Computed values

compound  space group  case  method  result
orthorhombic Cd2TiO4  Pnma  -  r²SCAN  average volume per atom 14 Å3/atom
monoclinic NiAg71Al8  Pm  -  r²SCAN  formation energy 0.0 eV atom⁻¹
orthorhombic Ca2Pd5Ga4  Fmmm  -  r²SCAN  average volume per atom 19 Å3/atom
AgO  I41/a  (110) surface  r²SCAN  surface energy σ 0.8 J m⁻²
triclinic Li3AgMgBeAl4Se2S8  P1  -  r2SCANh  theoretical band-gap energy 4.3 eV
rhombohedral HfTaB4  R-3m  -  r²SCAN  D_calc 11.35 g/cm3; signed distance to the hull of all other phases (positive above) 26 meV per atom; E_coh per atom 7.39 eV atom⁻¹; density of states at the Fermi energy 0.09 per eV per atom
cubic Zr16Au17In15  I-43m  -  r²SCAN  D_calc 10.04 g/cm3; signed distance to the hull of all other phases (positive above) 33 meV per atom; E_coh per atom 4.44 eV atom⁻¹; density of states at the Fermi energy 0.41 per eV per atom
monoclinic CuGaGe2P4  Pc  -  HSE  theoretical band-gap energy 1.3 eV
HoWO4Cl  C2/m  (001) surface  r²SCAN  surface energy σ 0.4 J m⁻²
CuNiVO4  Cmcm  -  r2SCAN+U  maximum local magnetic moment 1.69 μB; magnetization 0.00 T; magnetic energy difference ΔE = E_other − EFM (lowest-energy other order) -3 meV per magnetic atom
rhombohedral La4SeSI4  R-3m  -  optB86b-vdW  D_calc 5.66 g/cm3; signed distance to the hull of all other phases (positive above) 2 meV per atom; density of states at the Fermi energy 0.36 per eV per atom
Cr2V4N7  P-6m2  -  r²SCAN  K0 325 GPa
rhombohedral Sn3GeO6  R3  -  HSE  theoretical minimum direct band gap 3.70 eV; theoretical SOC-corrected band gap 3.42 eV
triclinic NaV2Mo2O8(AsO4)  P-1  -  r2SCAN+rVV10  modulus of elasticity in shear 32 GPa; Young's modulus of elasticity 70 GPa
tetragonal Mg5Rh2Pt4Sn  P4/mmm  -  GGA-PBEsol  K0 136 GPa
hexagonal Ca2Y3Ge3  P63/mcm  -  GGA-PBEsol  K0 61 GPa